MgCdSSe in Pmm2, -3% (001) biaxial strain, out-of-plane dimension fixed; GW (G₀W₀@PBE); calculated VBM–CBM gap 2.97 eV